DFT results

| Compound | Space group | Theory | DOS near E_F (about ±0.2 eV) [states/eV per atom] |
|---|---|---|---|
| Sn2Cu3Ag3 | Pm, No. 6 | r2SCAN | 0.230 |